PtLaGe2 (Cmcm, #63) by PBEsol -> bulk modulus 108 GPa
TaZrHfTiSe8 (P2/m, #10) by r²SCAN+D3(BJ) -> bulk modulus 37 GPa